Simulation summary

an independent-particle absorption spectrum (r2SCAN, shifted to G0W0's gap) predicts that LiTaMoO6 (space group R3) has a birefringence at 285 nm of 0.174, a refractive index at 285 nm of 3.06 and a calculated absorption onset offset E_onset − E_g of 0.04 eV.